Calculated properties

MoTa$_3$As$_3$P (space group Cm, #8)
functional: GGA-PBEsol
density of states within about 0.4 eV of the Fermi level: 0.370 states/eV per atom

AlNb$_6$HfC$_4$ (space group P$\bar{6}$m2, #187), neutral Nb vacancy (VNb) (site 3 of 3), 48-atom cell, from the pure elements
functional: HSE
remark: doubtful: it includes the strain energy of another functional's geometry
defect formation energy: 5.9 eV

V$_6$BC$_3$ (space group C2/m, #12)
functional: r²SCAN
volume: 10 Å³/atom

BaZn2Ga6 (space group P4/mmm)
functional: GGA-PBEsol
remark: doubtful
density of states within about 0.4 eV of the Fermi level: 0.340 states/eV per atom